{"compound": "rhombohedral Sb", "system": "3 GPa", "method": "GGA-PBE", "change in cell volume [%]": -6.884}